Computed values

CdIrSr2 [Cm] by MACE-MPA-0 (machine-learned potential) → lowest optical phonon at the zone centre (negative if imaginary) 64.64 cm⁻¹